Crystal, Space group, Case, Theory, Remark, Result
PbMg2ZnSeTe3, Amm2, -, HSE06 hybrid DFT, -, wavenumber of the lowest-lying optical phonon at the Brillouin zone centre (negative if imaginary) 41.02 1/cm
KNaTl2I4, P2/m, -3% uniaxial strain along [100], DFT-LDA, -, volume 37 Å3/atom
Sr-Nb-Pt compound SrNb2Pt2, "I4/mmm, No. 139", -, HSE06 hybrid DFT, -, volume 22 Å3/atom
TiAl3-type TaPd3, -, +2.4% uniaxial strain along [100], GGA-PBEsol, -, wavenumber of the lowest-lying optical phonon at the Brillouin zone centre (negative if imaginary) 123.7 1/cm
LiCa2AsO, "P4/mmm, No. 123", on the lattice of LiCa2PO, HSE06 hybrid DFT, -, theoretical energy band gap 0.9 eV
Pd-Rh compound Pd3Rh, "Pm-3m, No. 221", -, r2SCAN meta-GGA, without LO-TO splitting, highest-frequency Γ mode without LO–TO splitting 226 1/cm
GaAl5N5P, "P3m1, No. 156", -, r2SCAN meta-GGA, -, volume 12 Å3/atom
indium gallium phosphide InGa2P3, "Cmc2_1, No. 36", -2.4% biaxial strain in the (100) plane, DSH, -, theoretical energy band gap 2.0 eV